{"compound": "orthorhombic MgHfSe3", "space_group": "Fddd, orthorhombic", "method": "HSE06", "calculated E_g [eV]": 1.75}
{"compound": "triclinic BiRhTi4Sn14O40", "space_group": "P1, triclinic", "method": "r2SCANh", "calculated E_g [eV]": 1.70}
{"compound": "orthorhombic Cs2Li2BeAl2As4", "space_group": "Ibam, orthorhombic", "method": "HSE06", "calculated E_g [eV]": 0.71}
{"compound": "tetragonal Ba2CuRuO6", "space_group": "P4/mmm, tetragonal", "method": "r2SCAN", "calculated E_g [eV]": 0.00}
{"compound": "hexagonal KBaBi", "space_group": "P6_3/mmc, hexagonal", "method": "r2SCAN+rVV10", "calculated E_g [eV]": 0.37}
{"compound": "Sn3WTe5", "space_group": "Pc", "method": "HSE06+D3", "calculated E_g [eV]": 1.18}
{"compound": "rhombohedral Ga2GeSiSe2", "space_group": "R-3m, rhombohedral", "method": "HSE06", "calculated E_g [eV]": 1.21}
{"compound": "Ca3CdO4", "space_group": "P-3m1", "method": "r2SCAN+rVV10", "calculated E_g [eV]": 1.43}
{"compound": "rhombohedral Rb2Ca3Si4Te4O24", "space_group": "R-3, rhombohedral", "method": "HSE06", "calculated E_g [eV]": 5.38}
{"compound": "Li2Mg30Zn8O39", "space_group": "Cmmm", "method": "evGW0", "calculated E_g [eV]": 4.29}
{"compound": "trigonal LaB9", "space_group": "P-3m1, trigonal", "method": "HSE06", "calculated E_g [eV]": 0.00}
{"compound": "OsC2O2I2", "space_group": "P-1", "method": "HSE06", "calculated E_g [eV]": 3.31}
{"compound": "Mg2TiIr2", "space_group": "I4/mmm", "method": "r2SCAN", "calculated E_g [eV]": 0.00}
{"compound": "monoclinic Li2Ca6Mg3ZrS12", "space_group": "C2/m, monoclinic", "method": "r2SCAN", "calculated E_g [eV]": 2.26}
{"compound": "Rb4Nb4SbO6(B2O5)3(BO3)", "space_group": "P1", "method": "HSE06", "calculated E_g [eV]": 4.68}
{"compound": "forsterite (Mg2SiO4)", "space_group": "Pnma, orthorhombic", "method": "HSE06", "calculated E_g [eV]": 6.73, "lab value": "band gap 8.7 eV (forsterite, 300 K, normal-incidence specular reflectance)"}